First-principles data

Calculations on a titanium vacancy in rutile TiO2 (space group No. 136) (charge -3, spin 1/2, about C1 symmetry, nucleus: Ti with 6 O at 1.87 to 2.03 Å, 1.99 Å from the atom with the most spin) with DD-PBE0 on HSE06 geometries (remark: this charge is never the stable one) yield an isotropic hyperfine parameter a for ⁴⁷Ti of 3.23 MHz, an axial component of the ⁴⁷Ti hyperfine tensor, (A∥ − a_iso)/2 of -0.18 MHz, a nuclear quadrupole coupling constant CQ of ⁴⁷Ti of 19.4 MHz and an atomic spin population (Voronoi partitioning) of -0.032 electrons.